With ωB97M(2)//PBE0-D3(BJ), we obtain for the gas-phase reaction BCl3 + H2S → BCl2(SH) + HCl (remark: not checked against measurements; the barrier from the reactants' complex may be much higher) a one-step activation enthalpy at 298 K relative to the separated reactants of 93.4 kJ mol⁻¹.
With PBE0-D3(BJ)//ωB97X-D3(BJ) (ωB97X-V for some structures), we obtain for the gas-phase reaction MoOF4 + SiH3NHSiH3 → MoO(N(SiH3)2)F3 + HF (second reactant: a molecular model of an imide bridge; surface modeled: silicon nitride) (remark: not checked against measurements) an enthalpy barrier at 298 K with respect to the free reactants on the singlet potential energy surface of 37.3 kJ mol⁻¹.
Calculations on the gas-phase reaction Hf(CH3O)(MeCp)2(CH3) + HOSiH2OSiH2OH → Hf(OSiH2OSiH2OH)(MeCp)2(CH3) + CH3OH (second reactant: a molecular model of a pair of neighbouring silanols; surface modeled: silica) with r²SCAN-D4//ωB97X-D3(BJ) (remark: not checked against measurements; a proton relay through the neighboring OH wasn't searched, and can be far lower) yield an enthalpy barrier at 298 K with respect to the free reactants on the singlet potential energy surface of -30.4 kJ mol⁻¹.
Calculations on the gas-phase reaction Al(iBu)3 + HF → Al(iBu)2F + isobutane with ωB97M-V//PBE0-D3(BJ) (remark: not checked against measurements; the reactants first form a complex; the barrier from the reactants' complex may be much higher) yield a one-step activation enthalpy at 298 K relative to the separated reactants of -25.3 kJ mol⁻¹, a single-step Gibbs energy of the transition state relative to separated reactants at 298 K and 1 bar of 16 kJ mol⁻¹, a single-step Gibbs energy of the transition state relative to separated reactants at 500 K and 1 bar of 44 kJ mol⁻¹ and a single-step Gibbs energy of the transition state relative to separated reactants at 700 K and 1 bar of 73 kJ mol⁻¹.
Calculations on the gas-phase reaction Se(NEtMe)2 + H2O → Se(NEtMe)(OH) + HNEtMe with CCSD(T)//PBE0-D3(BJ) (remark: not checked against measurements; the barrier from the reactants' complex may be much higher) yield a one-step activation enthalpy at 298 K relative to the separated reactants of 125.7 kJ mol⁻¹.
Calculations on the gas-phase reaction Ge(iBu)4 → GeH(iBu)3 + Me2C=CH2 with PBE0-D3(BJ) (remark: not checked against measurements) yield a ΔH^‡(298 K), single step of 340.6 kJ mol⁻¹ and a single-step entropy of activation, ΔS‡, at 298 K and 1 bar of 8 J/(mol K).
Calculations on the gas-phase reaction Al(CH3)3 + Si(NH2)(OSiH3)3 → Al(NHSi(OSiH3)3)(CH3)2 + CH4 (second reactant: a molecular model of an amino group on oxide; surface modeled: silicon oxynitride) with ωB97M-V//ωB97X-D3(BJ) (remark: not checked against measurements) yield an enthalpy barrier at 298 K with respect to the free reactants on the singlet potential energy surface of 5.6 kJ mol⁻¹.
With r²SCAN-D4//ωB97X-D3(BJ), we obtain for the homogeneous gas-phase silylation step NbF5 + SiH4 → Nb(SiH3)F4 + HF (remark: not checked against measurements; the saddle lies below the separated products) an enthalpy barrier at 298 K with respect to the free reactants on the singlet potential energy surface of 156.3 kJ mol⁻¹.
Calculations on the gas-phase reaction SnCl3(NEtMe) → SnHCl3 + MeN=CHMe with r²SCAN-D4//PBE0-D3(BJ) (remark: not checked against measurements) yield a ΔH^‡(298 K), single step of 198.6 kJ mol⁻¹.
Calculations on the gas-phase reaction CH3CH2NHCH3 → CH3NH2 + C2H4 with RPBE//PBE0-D3(BJ) (remark: the same calculation in ωB97M-V missed its lab check on main-group barriers) yield a ΔH‡_298 (single step) of 253.6 kJ mol⁻¹.
Calculations on the gas-phase oxidative addition Ir(acac)(CO)2 + N2H4 → Ir(acac)(NH2)2(CO)2 (acac: acetylacetonate) with PBE0-D3(BJ)//ωB97X-D3(BJ) (remark: the same calculation in ωB97M-V missed its lab check on activation energies; spin-contaminated) yield an enthalpy barrier at 298 K with respect to the free reactants on the singlet potential energy surface of 197.5 kJ mol⁻¹.
Calculations on the gas-phase reaction VOCl3 + H2O → VOCl2(OH) + HCl with r²SCAN-D4//PBE0-D3(BJ) (remark: not checked against measurements; the barrier from the reactants' complex may be much higher) yield a one-step activation enthalpy at 298 K relative to the separated reactants of 44.5 kJ mol⁻¹.
Calculations on the metathesis reaction HfF4 + Si2H6 → HfHF3 + SiH3SiH2F in the gas phase with r²SCAN-D4//ωB97X-D3(BJ) (remark: not checked against measurements; the saddle lies below the separated products) yield an enthalpy barrier at 298 K with respect to the free reactants on the singlet potential energy surface of 85.2 kJ mol⁻¹.
Calculations on the gas-phase reaction Si(nPr)Cl3 → SiHCl3 + propene with r²SCAN-D4//PBE0-D3(BJ) (remark: not checked against measurements) yield a ΔH^‡(298 K), single step of 301.1 kJ mol⁻¹.
With r²SCAN-D4//ωB97X-D3(BJ), we obtain for the abstraction Zn(CH3)2(g) + H(g) → Zn(CH2)(CH3)(g) + H2(g) (remark: the same calculation in ωB97M-V missed its lab check on activation energies) a 298 K activation enthalpy for the doublet channel measured from the separated-reactant asymptote of 5.1 kJ mol⁻¹.
With ωB97M-V//PBE0-D3(BJ), we obtain for the gas-phase reaction SnBr4 + H2O → SnBr3(OH) + HBr (remark: not checked against measurements; the barrier from the reactants' complex may be much higher) a one-step activation enthalpy at 298 K relative to the separated reactants of 76.7 kJ mol⁻¹, a single-step Gibbs energy of the transition state relative to separated reactants at 298 K and 1 bar of 115 kJ mol⁻¹, a single-step Gibbs energy of the transition state relative to separated reactants at 500 K and 1 bar of 142 kJ mol⁻¹ and a single-step Gibbs energy of the transition state relative to separated reactants at 700 K and 1 bar of 168 kJ mol⁻¹.
With PBE0-D3(BJ), we obtain for the gas-phase reaction Ir(acac)3 + HF → IrF(acac)2 + Hacac (acac: acetylacetonato) (remark: not checked against measurements; the saddle lies below the separated products; the barrier from the reactants' complex may be much higher) a one-step activation enthalpy at 298 K relative to the separated reactants of 112.9 kJ mol⁻¹ and a ΔS_act at 298 K, 1 bar (one step, reactants at infinite separation) of -126 J/(mol K).
Calculations on the gas-phase reaction Ru(iPr-amd)3 + H2O → Ru(OH)(iPr-amd)2 + HiPr-amd (iPr-amd: N,N'-diisopropylacetamidinato) with r²SCAN-D4//PBE0-D3(BJ) (remark: not checked against measurements; the saddle lies below the separated products; the barrier from the reactants' complex may be much higher) yield a one-step activation enthalpy at 298 K relative to the separated reactants of 50.0 kJ mol⁻¹.
With PBE0-D3(BJ), we obtain for the gas-phase reaction Hf(MeCp)2Me(OMe) → Hf(MeCp)2HMe + HCHO (remark: not checked against measurements; the saddle lies below the separated products) a ΔH^‡(298 K), single step of 233.4 kJ mol⁻¹ and a single-step entropy of activation, ΔS‡, at 298 K and 1 bar of -21 J/(mol K).
Calculations on the gas-phase abstraction reaction of RhCl(PF3)2 with CH3 to give Rh(PF3)2 and CH3Cl with PBE0-D3(BJ)//ωB97X-D3(BJ) (remark: the same calculation in ωB97M-V missed its lab check on activation energies) yield a 298 K activation enthalpy for the doublet channel measured from the separated-reactant asymptote of 15.7 kJ mol⁻¹.
With PW6B95-D3(BJ)//ωB97X-D3(BJ), we obtain for the protonolysis reaction TaCl5 + (CH3)2NNH2 → Ta(CH3N(CH3)NH)Cl4 + HCl in the gas phase (remark: the same calculation in ωB97M-V missed its lab check on activation energies) an enthalpy barrier at 298 K with respect to the free reactants on the singlet potential energy surface of -8.3 kJ mol⁻¹.
Calculations on the gas-phase reaction AsH2(NEt2) → AsH2(NHEt) + C2H4 with r²SCAN-D4//PBE0-D3(BJ) (remark: not checked against measurements) yield a ΔH^‡(298 K), single step of 249.7 kJ mol⁻¹.
Calculations on the abstraction AlH(CH3)2(g) + H(g) → Al(CH3)2(g) + H2(g) with CCSD(T)//ωB97X-D3(BJ) (remark: the same calculation in ωB97M-V missed its lab check on activation energies) yield a 298 K activation enthalpy for the doublet channel measured from the separated-reactant asymptote of -36.3 kJ mol⁻¹.
With PBE0-D3(BJ)//ωB97X-D3(BJ), we obtain for the O-atom transfer Co(CO)3(g) + N2O(g) → CoO(CO)3(g) + N2(g) (remark: the same calculation in ωB97M-V missed its lab check on activation energies; a lower saddle may exist) an enthalpy of activation at 298 K relative to the separated reactants on the quartet path of 130.2 kJ mol⁻¹.